Computed values

hybrid DFT (HSE06) run on K₂OsSnH₆ (Fm-3m) finished: calculated band gap = 1.70 eV
hybrid DFT (HSE06) run on LiYZr₂O₆ (Pmn2₁) finished: calculated band gap = 5.44 eV